rev-vdW-DF2 run on AlH₂–acetylacetonate bond scission, AlH₂(acac)* → AlH₂* + acac*, on the aluminum-terminated Ni₂Al₃(10-11) surface, acac: acetylacetonate (remark: the saddle has no imaginary mode on a rigid slab; the barrier may be far too high, as the path may not begin at the reactant's lowest pose) finished: aluminum-oxygen distance in the activated complex (bond being broken) = 2.31 Å, net adsorbate charge at the transition state from Bader analysis = -3.01 e, ΔE_ZPE‡ for the forward reaction = -0.04 eV